DFT results

A Li-for-Al substitution adjacent to a Mg-for-Al substitution in aluminum nitride (charge -1, spin 1, about Cs symmetry, nucleus: Li with 4 N at 1.92 to 2.23 Å, part of the defect, 2.15 Å from the atom with the most spin) was studied in DD-PBE0 on HSE06 geometries, where its ⁷Li Fermi contact coupling A_iso equals -3.99 MHz, its lithium-7 axial hyperfine parameter (A∥ − a_iso)/2 equals -1.74 MHz, its nuclear quadrupole coupling constant of lithium-7 equals 0.39 MHz and its net spin within the atom's Voronoi cell equals 0.071 electrons. A Li-for-Zn substitution adjacent to a Mg-for-Zn substitution in zinc oxide (charge 0, spin 1/2, about Cs symmetry, nucleus: Li with 3 O at 1.88 to 1.89 Å, part of the defect, 2.5 Å from the atom with the most spin) was studied in DD-PBE0 on HSE06 geometries, where its ⁷Li Fermi contact coupling A_iso equals -4.18 MHz, its lithium-7 axial hyperfine parameter (A∥ − a_iso)/2 equals 1.72 MHz, its nuclear quadrupole coupling constant of lithium-7 equals -0.37 MHz and its net spin within the atom's Voronoi cell equals 0.002 electrons. Within r²SCAN on HSE06 geometries, a C-for-O substitution adjacent to an interstitial Li atom in monoclinic gallium oxide (charge 0, spin 1/2, on the O site with 4 Ga at a mean 2.01 Å, about C1 symmetry, nucleus: Li with 3 O at 1.78 to 1.89 Å, 1 C at 2.17 Å and 2 Ga at 2.27 to 2.33 Å, part of the defect, 2.17 Å from the atom with the most spin) (remark: this charge is never the stable one) is found to have a ⁷Li Fermi contact coupling A_iso of -2.15 MHz, a lithium-7 axial hyperfine parameter (A∥ − a_iso)/2 of 1.73 MHz, a nuclear quadrupole coupling constant of lithium-7 of -0.26 MHz and a net spin within the atom's Voronoi cell of 0.002 electrons. Within r²SCAN on HSE06 geometries, Mg on Si's site next to interstitial Li in α-quartz SiO2 (P3221) (charge 0, spin 1/2, about C1 symmetry, nucleus: Li with 4 O at 1.87 to 2.07 Å and 1 Mg at 2.60 Å, part of the defect, 4.0 Å from the atom with the most spin) is found to have a ⁷Li Fermi contact coupling A_iso of -0.38 MHz, a lithium-7 axial hyperfine parameter (A∥ − a_iso)/2 of 0.38 MHz, a nuclear quadrupole coupling constant of lithium-7 of -0.20 MHz and a net spin within the atom's Voronoi cell of 0.000 electrons. Within r²SCAN on HSE06 geometries, a Fe-for-Ga substitution adjacent to an interstitial Li atom in gallium nitride (charge +1, spin 5/2, about Cs symmetry, nucleus: Li with 3 N at 1.93 to 1.94 Å and 6 Ga at 2.31 to 2.40 Å, part of the defect, 3.92 Å from the atom with the most spin) is found to have a ⁷Li Fermi contact coupling A_iso of 1.84 MHz, a lithium-7 axial hyperfine parameter (A∥ − a_iso)/2 of 0.64 MHz, a nuclear quadrupole coupling constant of lithium-7 of -0.19 MHz and a net spin within the atom's Voronoi cell of 0.013 electrons. An In-for-Hf substitution adjacent to an interstitial Li atom in baddeleyite-type hafnium oxide (charge -1, spin 1/2, about C1 symmetry, nucleus: Li with 4 O at 1.88 to 1.96 Å, 1 In at 2.42 Å and 1 Hf at 2.53 Å, part of the defect, 2.53 Å from the atom with the most spin) was studied in DD-PBE0 on HSE06 geometries (remark: this charge is never the stable one), where its ⁷Li Fermi contact coupling A_iso equals -0.87 MHz, its lithium-7 axial hyperfine parameter (A∥ − a_iso)/2 equals 0.78 MHz, its nuclear quadrupole coupling constant of lithium-7 equals -0.50 MHz and its net spin within the atom's Voronoi cell equals 0.013 electrons. An Al-for-Zn substitution adjacent to a Li-for-Zn substitution in monoclinic IGZO (P2/m) (Ga and Zn ordered in rows, charge +1, spin 1/2, about C1 symmetry, nucleus: Li with 4 O at 1.92 to 2.04 Å, part of the defect, 2.01 Å from the atom with the most spin) was studied in PBEsol on HSE06 geometries, where its ⁷Li Fermi contact coupling A_iso equals -2.11 MHz, its lithium-7 axial hyperfine parameter (A∥ − a_iso)/2 equals 1.57 MHz, its nuclear quadrupole coupling constant of lithium-7 equals -0.08 MHz and its net spin within the atom's Voronoi cell equals -0.003 electrons.